DFT results

## KLaPo2 (P63/mmc)
PET-MAD-S 1.6 (machine-learned potential) results
ΔHf: -1.54 eV/atom

## Zn3CoN (P4/mmm), -1% uniaxial strain along [001]
PBEsol+DMFT results
long-time d-shell moment in the paramagnet (maximum over sites): 0.373 μ_B
maximum instantaneous local moment of a d shell: 1.450 μ_B
ratio of the quasiparticle effective mass to the band mass: 1.539

## hexagonal LiHf₄InC₂ (lithium hafnium indium carbide) (P6̄m2)
SevenNet-0 (machine-learned potential) results
incompressibility: 95 GPa

## tetragonal Li₂AlH₅ (lithium aluminum hydride) (P4/mmm)
DFT (LDA) results
V/N: 9.7 Å³ per atom

## LiNbO2 (P63/mmc), +2.4% biaxial strain in the (11-20) plane
DFT-r2SCAN results
(112̄0) out-of-plane strain: -0.844 %

## triclinic Cu₂TeI₂Br₄ (P1̄)
HSE06+D3(BJ) results
electron effective mass: 1.27 mₑ

## monoclinic intermetallic Ta₂CrMn₂Co (C2/m)
PET-OMat-S (machine-learned potential) results
remark: without LO-TO splitting
highest-frequency Γ mode without LO–TO splitting: 334 1/cm

## orthorhombic ordered Mg₀.₅Cd₀.₅Se₀.₅S₀.₅ (Pmm2), -2.25% (001) biaxial strain, out-of-plane dimension fixed
DFT-HSE06 results
remark: without LO-TO splitting
highest-frequency Γ mode without LO–TO splitting: 290 1/cm

## rhombohedral ordered In₀.₂Ga₀.₈P₀.₄As₀.₆ (R3m), at p = 2 GPa
PET-OMAD-S (machine-learned potential) results
V/N: 22.1 Å³ per atom

## orthorhombic intermetallic VRu₃ (Pmm2)
DFT-PBEsol results
remark: without LO-TO splitting
highest-frequency Γ mode without LO–TO splitting: 233 1/cm

## SnI2 (P3m1)
rVV10 results
lowest zone-center optical phonon frequency (negative if imaginary): 16.46 1/cm

## MgSiPSb (I212121)
MACE-MPA-0+D3(BJ) (machine-learned potential) results
remark: without LO-TO splitting
highest-frequency Γ mode without LO–TO splitting: 417 1/cm

## monoclinic C₂MgN₂S₂ (P2₁/c)
DFT-r2SCAN results
electron effective mass: 1.18 mₑ

## trigonal In₂AlSb₃ (indium aluminum antimonide) (P3m1)
DFT-r2SCAN results
ΔHf: -0.23 eV/atom

## WSTe (R3m), -1.5% biaxial strain in the (0001) plane
optB88-vdW results
V/N: 21.5 Å³ per atom

## VTiCN (R3m), at 7.5 GPa
DFT-PBEsol results
remark: without LO-TO splitting
highest-frequency Γ mode without LO–TO splitting: 737 1/cm